overall reaction WF6(g) + 3 CH3CH(CH3)OH(g) → W(s) + 3 CH3C(CH3)O(g) + 6 HF(g)
functional: RPBE//rev-vdW-DF2
remark: this method missed its lab check, putting depositions too far uphill
electronic reaction energy: 4.25 eV
reaction free energy with each gas at 1 bar (200 °C): 0.21 eV
reaction free energy with each gas at 1 bar (300 °C): -0.55 eV
reaction free energy with each gas at 1 bar (400 °C): -1.31 eV